Computed values

[LDA on r2SCAN+rVV10 geometries] MFM capacitor at 0 V (ferroelectric: Pca21 Hf₀.₅Zr₀.₅O₂ (111), both electrodes: Ir (111)), 8 cation planes thick, ordered alloy, fcc Ir strained to fit the film, abrupt single-domain model, polarization counted from cubic fluorite (remark: the same calculation in HSE06 missed its lab check): electron barrier (interface that the polarization points away from) = 1.80 eV, electron barrier (interface that the polarization points toward) = 1.92 eV, hole barrier (interface that the polarization points away from) = 2.16 eV, hole barrier (interface that the polarization points toward) = 2.04 eV